* ordered Si0.5Sn0.25Ge0.25 (P-4m2), 3 + 3 superlattice: PBEsol bulk modulus 69 GPa
* MgZnC (R-3m), 2 + 2 superlattice: SevenNet-l3i5 (machine-learned potential) bulk modulus 122 GPa
* Co4LiGaGe2 (P4/nmm), 2 + 2 superlattice: PET-OMat-S (machine-learned potential) bulk modulus 156 GPa
* niobium molybdenum arsenide NbMoAs2 (Pc), 2 + 2 superlattice: r2SCAN bulk modulus 183 GPa
* ordered Hg0.5Zn0.5S (Cm): Stillinger-Weber (force field) bulk modulus 76 GPa
* MgSnPAs (Cc): PET-MAD-S 1.6+D3(BJ) (machine-learned potential) bulk modulus 56 GPa
* rubidium platinum selenide Rb2Pt3Se4 (Fmmm): PET-OMat-S (machine-learned potential) bulk modulus 19 GPa
* AgCuP2N4 (P2221), 2 + 2 superlattice: PET-OMat-S+D3(BJ) (machine-learned potential) bulk modulus 191 GPa
* hafnium zirconium carbide Hf2Zr2C (P4mm), 2 + 2 superlattice: PET-OMAD-S (machine-learned potential) bulk modulus 128 GPa
* AcHClI (R3m): rVV10 bulk modulus 26 GPa
* Ca2MgGa7 intermetallic (P-4m2): PET-OMat-S (machine-learned potential) bulk modulus 48 GPa
* lanthanum palladium gallium nitride LaPdGaN (P4/nmm): PET-OMat-S (machine-learned potential) bulk modulus 106 GPa
* CoSiGe (P4/nbm), 2 + 2 superlattice: SevenNet-l3i5 (machine-learned potential) bulk modulus 143 GPa
* AlB2-type lutetium diboride: HSE06 bulk modulus 183 GPa
* Mn4BC (P4/mcc), 1 + 1 superlattice: PET-OMat-S (machine-learned potential) bulk modulus 248 GPa
* HfZrIr3Ni3 intermetallic (Pmmm), 2 + 2 superlattice: MACE-MPA-0 (machine-learned potential) bulk modulus 218 GPa
* hafnium titanium nitride HfTiN (P2/m): SevenNet-l3i5 (machine-learned potential) bulk modulus 169 GPa
* HfRh2As2 (P-3m1): PET-OMat-S (machine-learned potential) bulk modulus 143 GPa
* ordered Zr2Si0.5Ge0.5 (P4/mbm), 2 + 2 superlattice: PET-OMat-S (machine-learned potential) bulk modulus 122 GPa
* ordered ZrTe0.5Se0.5 (Pmc21), 1 + 1 superlattice: PET-OMAD-S (machine-learned potential) bulk modulus 97 GPa
* Pd2LaSbAs (P4/nmm): PET-OMat-S (machine-learned potential) bulk modulus 99 GPa
* ordered MgAgAs0.5P0.5 (P4mm), 1 + 1 superlattice: PET-OMAD-S (machine-learned potential) bulk modulus 76 GPa
* FeCo4ZnGa2 intermetallic (P4/mmm): PBEsol bulk modulus 206 GPa
* PtPdZrSiGe (C222), 1 + 1 superlattice: PET-OMAD-S (machine-learned potential) bulk modulus 166 GPa
* Ti2W2C3 (C2/m): PET-MAD-S 1.6 (machine-learned potential) bulk modulus 240 GPa
* HfAuGa (F-43m): PBEsol bulk modulus 138 GPa
* CrRu2ZnGa intermetallic (P4/mmm), 1 + 1 superlattice: MACE-MPA-0 (machine-learned potential) bulk modulus 183 GPa
* Ti3GeN (Cmcm): PBEsol bulk modulus 181 GPa
* NiAuAg2 (R3m): EAM (force field) bulk modulus 121 GPa
* lutetium scandium copper silicide LuScCu2Si2 (P-6m2), 2 + 2 superlattice: SevenNet-0 (machine-learned potential) bulk modulus 98 GPa
* ordered MgSn0.5Si0.5N2 (Pm), 2 + 2 superlattice: PET-OMAD-S+D3(BJ) (machine-learned potential) bulk modulus 151 GPa
* MnNi5 intermetallic (Amm2): MACE-MPA-0 (machine-learned potential) bulk modulus 162 GPa